Calculated properties

CO loss from RhH(CO)₄* to give RhH(CO)₃* and CO* on Rh(111) with a pre-existing adlayer of 7.9 CO per nm², slab cell with a surface area of 1.01 nm² | r2SCAN+rVV10//rev-vdW-DF2 (remark: the same calculation in rev-vdW-DF2 missed its lab check on clean surfaces' barriers; the saddle has no imaginary mode on a rigid slab; the slab's lower magnetic state isn't used) | apparent activation barrier, referenced to the gas-phase reactant: -3.28 eV | ΔE_TS relative to the clean surface (gas-phase reference for both): 0.87 eV